r2SCAN+rVV10 run on Pnma IrSi(011) on R3m InSe(0001) (remark: this method failed a lab check: work of separation) finished: interfacial work of separation = 0.47 J m-2
r2SCAN+rVV10 run on ThRh3(100) deposited on InGaSb2(001) [zincblende (100)] finished: shortest film–substrate distance = 2.40 angstrom, interfacial dipole = 0.59 eV
r2SCAN+rVV10 run on CdCl2(0001) deposited on CaCd2As2(0001) finished: interfacial work of separation = 0.25 J m-2, shortest film–substrate distance = 3.12 angstrom, interfacial dipole = -0.18 eV
r2SCAN+rVV10 run on YSi(010) deposited on Mo2GaC(10-10) finished: interfacial work of separation = 1.61 J m-2, shortest film–substrate distance = 2.46 angstrom, contact potential Vc = -1.84 eV
DFT (r2SCAN) run on PdPb2–3C-SiC(001) interface finished: interfacial energy γ = 1.05 J m-2
r2SCAN+rVV10 run on Bi2Te2S(0001) deposited on DyCl3(010) finished: interfacial work of separation = 0.20 J m-2, shortest film–substrate distance = 3.73 angstrom, interfacial dipole = 0.03 eV
r2SCAN+rVV10 with HSE06 band edges run on CuGaS2(110) on a MnS(100) substrate finished: valence-band edge of CuGaS2 above that of MnS = 0.39 eV, conduction-band edge of CuGaS2 above that of MnS = -0.25 eV
DFT (r2SCAN) run on crystalline Hf3Al in contact with Al2O3 (remark: a learned potential made the glass) finished: vacuum work function of the electrode cleaved from the insulator = 3.974 eV, unrelaxed Wad = 3.491 J m-2
r2SCAN+rVV10 with HSE06 band edges run on CdSnAs2(110) on an AgGaTe2(110) substrate (remark: not checked against measurements) finished: valence-band edge of CdSnAs2 above that of AgGaTe2 = 0.02 eV, conduction-band edge of CdSnAs2 above that of AgGaTe2 = -0.85 eV
r2SCAN+rVV10 run on Pm-3m PrCd(100) on F-43m NbFeSb(100) finished: shortest film–substrate distance = 2.43 angstrom, interfacial dipole = -0.61 eV
DFT (r2SCAN) run on YRh2–3C-SiC(110) interface finished: interfacial energy γ = 1.56 J m-2
r2SCAN with HSE06 band edges run on largely disordered PtTi in contact with Al2O3, with 7 interfacial O atoms per nm² (remark: a learned potential made the glass; doubtful) finished: p-type SBH = 3.851 eV
DFT (r2SCAN) run on PtSi(001)/Si(001), O interstitial at the interface, areal density 0.84 × 10¹⁴ cm⁻² (remark: another sort of site lies lower; an idealized interface; this method failed its lab check) finished: dopant segregation energy (interface minus Si bulk) = -1.22 eV, energy of segregation to the interface from within PtSi = -2.79 eV, partition energy in PtSi relative to Si = 1.57 eV
r2SCAN+rVV10 run on film of Al(111) on LiYF4(112) (scheelite type) finished: separation between the metal and substrate slabs = 2.20 angstrom
HSE06 with spin–orbit coupling run on interface of MgS1−xSex (x = 0.3125) with Ge on Ge(110) (remark: this method failed a lab check: barrier for electrons) finished: conduction-band edge of Ge above that of MgS0.6875Se0.3125 = -0.443 eV
r2SCAN+rVV10 run on TlCl(100) deposited on BaSrTi2O6(110) [perovskite (100)] finished: interfacial work of separation = 0.67 J m-2, shortest film–substrate distance = 2.67 angstrom, interfacial dipole = -0.97 eV
r2SCAN+rVV10 with HSE06 band edges run on LaRh(010) on a La4Ti3O12(0001) substrate (remark: this method failed a lab check: a barrier's change between two metals on one substrate) finished: n-type SBH = 0.41 eV, p-type SBH = 4.09 eV
DFT (r2SCAN) run on Mg2La–AlGaAs2(001) interface finished: interfacial energy γ = -1.07 J m-2
r2SCAN+rVV10 run on CuPd(110) on TiO2(100) (rutile structure) finished: separation between the metal and substrate slabs = 1.82 angstrom
r2SCAN+rVV10 with HSE06 band edges run on CaCN2(01-12) on a BaMg2P2(0001) substrate finished: valence-band edge of CaCN2 above that of BaMg2P2 = -2.00 eV, conduction-band edge of CaCN2 above that of BaMg2P2 = 1.10 eV
r2SCAN+rVV10 run on orthorhombic BaTiO3(100) deposited on MnO2(100) finished: interfacial work of separation = 1.90 J m-2, shortest film–substrate distance = 1.79 angstrom, interfacial dipole = -1.82 eV
r2SCAN+rVV10 run on MgAs4(100) deposited on SnTe(110) finished: interfacial work of separation = 0.46 J m-2, shortest film–substrate distance = 2.72 angstrom, interfacial dipole = -0.09 eV
DFT (r2SCAN) run on crystalline Hf3Nb on amorphous Al2O3 with 7 O/nm² between them (remark: a learned potential made the glass) finished: vacuum work function of the electrode cleaved from the insulator = 3.889 eV, unrelaxed Wad = 2.232 J m-2
r2SCAN+rVV10 with HSE06 band edges run on TmAu(110) on a SrMoO4(101) substrate (remark: this method failed a lab check: a barrier's change between two metals on one substrate; 4f levels left out) finished: n-type SBH = 0.42 eV, p-type SBH = 4.76 eV